With r2SCAN+rVV10, we obtain for the (010) face of PZT 20/80 in Cmm2 a surface energy σ of 1.35 J/m². Calculations on the (112̄0) face of BaZnCO₃F₂ in P6₃/m with r²SCAN yield a surface energy σ of 0.67 J/m². With r²SCAN, we obtain for the (101̄0) face of NiCo in P6̄m2 a surface energy σ of 2.38 J/m². With r2SCAN+rVV10, we obtain for the (311) face of spinel cadmium indium oxide (remark: may be polar) a surface energy σ of 1.54 J/m². With r²SCAN, we obtain for the (112̄1) face of Ta₂MgN₃ in P6₃/mcm a surface energy σ of 2.64 J/m². Calculations on the (110) face of Hg₂P₂O₇·2H₂O in P1̄ with r2SCAN+rVV10 yield a surface energy σ of 0.44 J/m². Calculations on the (11-26) surface of LiUO3 in R3c with r²SCAN (remark: may be polar) yield a surface energy σ of 1.16 J/m². With r²SCAN, we obtain for the (001) face of AlPt₄Fe₃ in Pmmm a surface energy σ of 2.08 J/m².